Computed values

PbCd3Se2Te2 in Amm2 was studied in PBEsol (remark: doubtful), where its one-third of the trace of the high-frequency dielectric tensor equals 10.28 and its polarization-averaged long-wavelength refractive index equals 3.207.

Ag3Sc2AlO6 in C2/m was studied in PBEsol, where its one-third of the trace of the high-frequency dielectric tensor equals 6.128, its E_onset (α = 10 μm⁻¹) equals 2.740 eV, its R at 589 nm equals 22.51 %, its n at 589 nm equals 2.805, its 589 nm extinction coefficient equals 0.000 and its n at 193 nm equals 1.569.